First-principles data

Compound & Symmetry & Case & Functional & Remark & Result \\
\hline
LiAgGa2S4 & I-42m & +1.2% biaxial strain in the (001) plane & evGW0@r²SCAN & - & calculated band gap 2.94 eV \\
ordered Mg0.25Zn0.75Se0.75Te0.25 & Amm2 & -3% biaxial strain in the (001) plane & PET-OMAD-S (machine-learned potential) & - & strain energy 8.958 meV/atom; average in-plane stress (tensile positive) -1.994 GPa \\
SrAu2AgZn2 & P-3m1 & - & WC & - & volume per atom 20.1 Å³ per atom \\
CdMgS2 & P4/mmm & - & r2SCAN & - & unit-cell parameter a 3.782 Å; c 5.355 Å; mass per unit volume 4.355 g/cc; avg. NN distance r_NN 2.674 Å \\
Ta4Pt & I4/m & - & PBEsol & - & volume per atom 17.1 Å³ per atom \\
GeSi2 & I-4m2 & -3% biaxial strain in the (001) plane & r2SCAN & - & volume per atom 20.1 Å³ per atom \\
Cd4ZnSTe4 & R3m & -1% biaxial strain in the (11-20) plane & HSE06 & - & strain perpendicular to the (11-20) plane 0.894 % \\
ordered K0.5Rb1.5GeAs2 & Cm & - & PET-MAD-S 1.6 (machine-learned potential) & - & bulk modulus B_0 21 GPa \\
ordered Ge0.25Sn0.75 & I-42d & - & HSE06 & - & formation energy per atom 0.03 eV per atom \\
In2GaAs2Sb & P-3m1 & +2.25% shear strain between [0001] and [1-100] & HISS+SOC & - & average DOS within approximately ±0.2 eV of the Fermi level 0.408 states/eV per atom \\
NbMoCN & P-6m2 & - & PET-OMat-S (machine-learned potential) & without LO-TO splitting & highest optical phonon frequency at Γ 596 cm⁻¹ \\
ordered In0.2Ga0.2Al0.6N & Imm2 & - & PET-OMat-S (machine-learned potential) & - & bulk modulus B_0 170 GPa \\
In2Al2N3As & Pm & -2% biaxial strain in the (001) plane & PBEsol & - & average DOS within approximately ±0.2 eV of the Fermi level 0.136 states/eV per atom; strain energy 8.373 meV/atom; average in-plane stress (tensile positive) -4.364 GPa \\
Fr2TlInI3Br & Pm & - & DD-r²SCANH & - & calculated band gap 3.80 eV \\
Ca2AgAuCu2Si4 & C222 & - & r²SCAN+D3(BJ) & - & average DOS within approximately ±0.4 eV of the Fermi level 0.295 states/eV per atom; energy relative to the composition-weighted average of CaAgCuSi2 and CaAuCuSi2 in their I-4m2 forms -0.110 meV/atom \\
InGa3Al2P6 & Cm & - & PBEsol+D3 & - & average electron effective mass 0.35 m_0 \\
V2MoTe6 & C2/m & -0.75% uniaxial strain along [010] & LDA & - & strain energy 0.537 meV/atom; tension-positive uniaxial stress -0.886 GPa \\
Au2In & I4/mmm & - & HSE06 & - & average DOS within approximately ±0.2 eV of the Fermi level 0.277 states/eV per atom; average Fermi velocity 13.41 10⁵ m/s \\
HfWGe2Si2 & P4mm & on the lattice of NbWGe2Si2 & HSE03+SOC & - & average DOS within approximately ±0.2 eV of the Fermi level 0.245 states/eV per atom \\
NaLa2TaS3O3 & Pc & - & BEEF-vdW & - & calculated band gap 2.19 eV \\
Ti3Zr & P-6m2 & - & PBEsol & - & formation energy per atom 0.05 eV per atom \\
ordered RbMg0.5Cd0.5As & P-4m2 & - & PET-OMAD-S (machine-learned potential) & without LO-TO splitting & highest optical phonon frequency at Γ 249 cm⁻¹ \\
VCuZn6 & P4/mmm & - & HISS & without LO-TO splitting & highest optical phonon frequency at Γ 271 cm⁻¹ \\
Hf2MoN3 & Immm & - & PET-MAD-S 1.6 (machine-learned potential) & - & formation energy per atom -1.41 eV per atom \\